Benchmark for K2GeSe3 (P-1)

Density
- calculated, r²SCAN: 3.36 g/cm³
- calculated, HSE: 3.25 g/cm³
- calculated, HSE06+D3: 3.65 g/cm³
- calculated, r2SCAN+rVV10: 3.49 g/cm³
- measured: 3.48 g/cm³ (triclinic, directly measured density)